Calculated properties

We ran PBEsol on CaAu₂In (P6₃/mmc) and found that its lowest q = 0 optical phonon frequency ν_opt (minus sign if imaginary) is 48.39 1/cm.

We ran PBEsol+D3 on a neutral Cs-site vacancy in CsZn₂BO₃Cl₂ (R32) (36-atom cell, from the pure elements) (remark: doubtful: it includes the strain energy of another functional's geometry) and found that its E_f is 6.24 eV.